First-principles data

Hf5Fe2Au [I4/mcm] was studied in HSEsol, where its DOS within ~0.4 eV of EF equals 0.633 states/eV per atom.